DFT results

amorphous oxide of In and Ga in the atomic ratio 2:1, O atom (bonded to 2 In and 1 Ga; 3.83 Å from the defect) at an O vacancy holding one H (charge -1; as H on metal; the missing O was bonded to 1 In and 2 Ga; nearest metals Ga at 1.8 Å, Ga at 2.0 Å, In at 2.4 Å, Ga at 2.8 Å and In at 3.1 Å) by DFT (r2SCAN) (remark: not checked against measurements; a learned potential made the glass; it may ionize in a larger cell; metals trap two of the electrons, and in HSE06 such forms are almost never as stable as charge +1; without the cell's charged background, about 0.2 eV higher per unit of positive charge; with the core hole its sign may differ) → ΔE_B(O 1s, initial state) with respect to the pristine-film O average 0.26 eV, change in the atom's initial-state O 1s binding energy on introducing the defect -0.06 eV